First-principles data

HISS run on anatase TiO2 (I4_1/amd), cobalt atom occupying a titanium lattice site, μ_tot(q = +1) = 2 μB, μ_tot(q = 0) = 1 μB (remark: the same atoms are lower as another defect; a lower electronic state was found; the host also self-traps holes; such values missed their lab check) finished: vertical photoionization energy (hole release from charge +1) = 2.82 eV